* Dy-substituted anatase TiO2 with 2 Dy on the Ti sublattice and 1 vacancy on the O sublattice per 12 f.u., lowest arrangement found, stress-free, space group P1: DD-PBE0 on r2SCAN+rVV10 geometries (remark: not checked against measurements; the anatase cell is partly reconstructed; 4f levels left out) computed E_gap 4.20 eV
* polar orthorhombic ZrO2 with Si substituting for 6.25% of the cations, clamped to the polar phase's (111) plane at -2% biaxial strain, in its own lowest orientation, one quasi-random Zr30Si2O64 cell: DFT (r2SCAN) (remark: not checked against measurements; the best-oriented polar phase is strongly distorted) computed E_gap (counting any defect levels) 4.38 eV
* rutile TiO2 with 7 Sn for Ti in 8 formula units, one quasi-random cell, stress-free, space group Immm: DD-PBE0 on r2SCAN+rVV10 geometries (remark: not checked against measurements) computed E_gap 3.74 eV
* gallium-doped wurtzite Al0.67Sc0.33N (8.33% of cation sites), (0001) film at +3% biaxial strain, one quasi-random Al28Sc16Ga4N48 cell: HSE06 on r2SCAN+rVV10 geometries (remark: this method missed its lab check) computed E_gap (counting any defect levels) 3.77 eV